DFT results

DD-PBE0 on HSE06 geometries run on diamond cubic Si (Fd-3m), Al on Si's site next to interstitial Fe, charge 0, spin 3/2, about Cs symmetry, nucleus: Si with 4 Si at 2.32 to 2.35 Å, 4.82 Å from the atom with the most spin finished: Voronoi atomic spin population ρ = 0.031 electrons